First-principles data

Ca3MgN (Pm-3m), Bi atom occupying a Mg lattice site, 1 in every 8 substituted
functional: r2SCAN meta-GGA
substitution energy: -2.9 eV

Au7AgIn6Sn2 (Pmm2), Bi atom occupying a Sn lattice site (next to 2 Ag and 5 Au), 1 in every 4 substituted
functional: DFT-LDA
remark: doubtful: it includes the strain energy of another functional's geometry
substitution energy: 0.3 eV